## monoclinic Y-Pt compound Y$_5$Pt$_2$ (100) (C2/c, no. 15)
r2SCAN results
specific surface energy: 1.1 J m-2

## sigma-IrNb$_2$ (001)
r2SCAN+rVV10 results
specific surface energy: 3.0 J m-2